Calculated properties

Crystal	Space group	System	Theory	Work function [eV]
Pd3AuSn	C2/c	(001) facet, 6.9 Å film	r2SCAN+SOC	4.8
LaScPd2Ga2	P-3m1	(10-10) surface, 7.7 Å film	BLYP	3.4
Ti2Pt	I4/mmm	(100) facet, 7.8 Å film	rev-vdW-DF2	3.9
CoIn2	-	film with its surfaces parallel to the (101) planes, about 8 Å thick, with Fe for the outermost Co	PBEsol	4.3
ordered RhAs0.5Sb0.5	P2_1/c	(001) facet, 8.7 Å film	HSE06	4.7
PtAu8	I4/mmm	(001) facet, 8.1 Å film	EV93	4.4
Ba3Pd2Ge4	C2/m	(110) facet, 11.9 Å film	HSE06	3.1
SrCu	-	film with its surfaces parallel to the (11-20) planes, about 8 Å thick, with Li for the outermost Cu	r2SCAN	2.9